First-principles data

Ba2LuInSe5 (P21), neutral Lu-on-Ba antisite (site 2 of 2), 36-atom cell, from the pure elements by HSE06 -> defect formation enthalpy ΔH<sub>f</sub> 2.07 eV
K<sub>2</sub>CuP (Cmcm), neutral point defect Cu<sub>P</sub>, 32-atom supercell, referenced to the pure elements by BLYP+D3(BJ) (remark: doubtful: it includes the strain energy of another functional's geometry) -> defect formation enthalpy ΔH<sub>f</sub> 3.99 eV
RuRhCoAl (P3m1), neutral point defect Al<sub>Rh</sub>, 36-atom supercell, referenced to the pure elements by PET-OMat-S (machine-learned potential) -> defect formation enthalpy ΔH<sub>f</sub> -0.54 eV
α-MoB<sub>2</sub> (P6/mmm), neutral point defect C<sub>i</sub>, 24-atom host supercell, Mo-rich regime by LDA (remark: doubtful: it includes the strain energy of another functional's geometry) -> defect formation enthalpy ΔH<sub>f</sub> 4.15 eV
ordered Hg<sub>0.25</sub>Zn<sub>0.75</sub>S<sub>0.625</sub>Se<sub>0.375</sub> (R3m), neutral point defect v<sub>S</sub> (site 2 of 5), 48-atom supercell, referenced to the pure elements by r2SCAN+rVV10 -> defect formation enthalpy ΔH<sub>f</sub> 2.46 eV
Ca<sub>4</sub>PtBiO (I4mm), neutral point defect v<sub>O</sub>, 35-atom supercell, referenced to the pure elements by r2SCAN -> defect formation enthalpy ΔH<sub>f</sub> 6.31 eV
Ga<sub>2</sub>Sn<sub>2</sub>Bi (I4/mmm), neutral point defect v<sub>Bi</sub>, 25-atom supercell, referenced to the pure elements by PBEsol -> defect formation enthalpy ΔH<sub>f</sub> 0.32 eV
Cs2CaMnF6 (Fm-3m), neutral Ca-on-Cs antisite, 30-atom cell, from the pure elements by HSE06 (remark: doubtful: it includes the strain energy of another functional's geometry) -> defect formation enthalpy ΔH<sub>f</sub> 1.32 eV
SnGe<sub>2</sub>C (P-6m2), neutral point defect v<sub>C</sub>, 32-atom supercell, referenced to the pure elements by r2SCAN+D3(BJ) (remark: doubtful: it includes the strain energy of another functional's geometry) -> defect formation enthalpy ΔH<sub>f</sub> -0.53 eV
Ti<sub>3</sub>RhZn<sub>2</sub> (P4mm), neutral point defect v<sub>Ti</sub> (next to 9 Ti and 5 Zn), 24-atom supercell, referenced to the pure elements by r2SCAN -> defect formation enthalpy ΔH<sub>f</sub> 2.91 eV
ordered Ga<sub>0.5</sub>Al<sub>0.5</sub>As<sub>0.5</sub>Sb<sub>0.5</sub> (R3m), neutral point defect As<sub>Sb</sub> (next to 1 Al and 3 Ga), 32-atom supercell, referenced to the pure elements by r2SCAN -> defect formation enthalpy ΔH<sub>f</sub> -0.50 eV
InHS (P-1), neutral point defect Li<sub>i</sub>, 24-atom supercell, referenced to the pure elements by HSE06+D3(BJ) (remark: doubtful: it includes the strain energy of another functional's geometry) -> defect formation enthalpy ΔH<sub>f</sub> -0.56 eV
RbK3Au2P2 (Pm), neutral Rb vacancy, 32-atom cell, from the pure elements by HSE06 (remark: doubtful: it includes the strain energy of another functional's geometry) -> defect formation enthalpy ΔH<sub>f</sub> 1.31 eV
YScRhPt (P4mm), neutral point defect v<sub>Pt</sub>, 32-atom supercell, referenced to the pure elements by optB86b-vdW (remark: doubtful: it includes the strain energy of another functional's geometry) -> defect formation enthalpy ΔH<sub>f</sub> 2.32 eV
Cs3PS3 (R3m), neutral Cs interstitial, 56-atom cell, from the pure elements by PET-OMat-S (machine-learned potential) -> defect formation enthalpy ΔH<sub>f</sub> 0.97 eV
Pt9ZnSn2 (P4/mmm), neutral Zn-on-Pt antisite (site 3 of 4), 24-atom cell, from the pure elements by HSE06 (remark: doubtful: it includes the strain energy of another functional's geometry) -> defect formation enthalpy ΔH<sub>f</sub> -0.11 eV
SrHfV<sub>2</sub>O<sub>8</sub> (P-3m1), neutral point defect Va<sub>O</sub> (1-fold site), 36-atom supercell, referenced to the pure elements by MS-B86bl (remark: doubtful: it includes the strain energy of another functional's geometry) -> defect formation enthalpy ΔH<sub>f</sub> 4.26 eV
In7GaSe7S (Pm), neutral In vacancy (site 5 of 7), 32-atom cell, from the pure elements by HSE06+D3(BJ) (remark: doubtful: it includes the strain energy of another functional's geometry) -> defect formation enthalpy ΔH<sub>f</sub> 3.17 eV
Ba<sub>5</sub>Pd<sub>2</sub>Bi (Fmmm), neutral point defect v<sub>Ba</sub> (14-fold site), 32-atom supercell, referenced to the pure elements by r2SCAN+SOC (remark: doubtful: it includes the strain energy of another functional's geometry) -> defect formation enthalpy ΔH<sub>f</sub> 0.20 eV
Ba2AgIn7 (P-4m2), neutral In vacancy (site 3 of 5), 30-atom cell, from the pure elements by HSE06 (remark: doubtful: it includes the strain energy of another functional's geometry) -> defect formation enthalpy ΔH<sub>f</sub> 0.78 eV
Tl<sub>2</sub>O (R-3m), neutral point defect Cu<sub>i</sub>, 24-atom host supercell, O-rich regime by rVV10 (remark: doubtful) -> defect formation enthalpy ΔH<sub>f</sub> 0.95 eV
VGe<sub>2</sub> (I4/mmm), neutral point defect Va<sub>V</sub>, 27-atom host supercell, V-rich regime by r2SCAN+D3(BJ) -> defect formation enthalpy ΔH<sub>f</sub> 3.26 eV
AgZn4 (C2/m), neutral Zn-on-Ag antisite, 30-atom cell, Zn-rich by SG4 (remark: doubtful: it includes the strain energy of another functional's geometry) -> defect formation enthalpy ΔH<sub>f</sub> 0.29 eV
Nb4GaTe6Se2 (Imm2), neutral Nb vacancy (next to 3 Nb, 1 Se and 5 Te), 26-atom cell, from the pure elements by HSE06 (remark: doubtful: it includes the strain energy of another functional's geometry) -> defect formation enthalpy ΔH<sub>f</sub> 3.08 eV
Pb<sub>6</sub>SSe<sub>3</sub>Te<sub>2</sub> (P4mm), neutral point defect S<sub>Se</sub> (site 3 of 3), 24-atom supercell, referenced to the pure elements by PBEsol -> defect formation enthalpy ΔH<sub>f</sub> 0.08 eV
Ta<sub>4</sub>IrC<sub>2</sub> (Cmcm), neutral point defect v<sub>Ta</sub> (4-fold site), 42-atom supercell, referenced to the pure elements by PBEsol -> defect formation enthalpy ΔH<sub>f</sub> 5.11 eV
NaMo<sub>6</sub>Se<sub>8</sub> (R-3), neutral point defect v<sub>Mo</sub>, 30-atom supercell, referenced to the pure elements by HSE06 (remark: doubtful: it includes the strain energy of another functional's geometry) -> defect formation enthalpy ΔH<sub>f</sub> 2.58 eV
ScAgV2O7 (C2), neutral O vacancy (site 1 of 4), 33-atom cell, from the pure elements by PBEsol -> defect formation enthalpy ΔH<sub>f</sub> 4.33 eV
Sr<sub>4</sub>Te<sub>3</sub> (R-3m), neutral point defect v<sub>Te</sub> (site 2 of 2), 28-atom host supercell, Sr-rich regime by PBEsol -> defect formation enthalpy ΔH<sub>f</sub> 0.56 eV
ordered MoS<sub>1.5</sub>Te<sub>0.5</sub> (Pmc2<sub>1</sub>), neutral point defect Mo<sub>Te</sub>, 24-atom supercell, referenced to the pure elements by rVV10 -> defect formation enthalpy ΔH<sub>f</sub> 3.71 eV
Pb<sub>3</sub>S<sub>2</sub>Te (P-1), neutral point defect v<sub>Te</sub>, 24-atom supercell, referenced to the pure elements by PET-OMat-S (machine-learned potential) -> defect formation enthalpy ΔH<sub>f</sub> 1.86 eV
LaBi2O4I (P4/mmm), neutral I vacancy, 32-atom cell, from the pure elements by r2SCAN -> defect formation enthalpy ΔH<sub>f</sub> 2.55 eV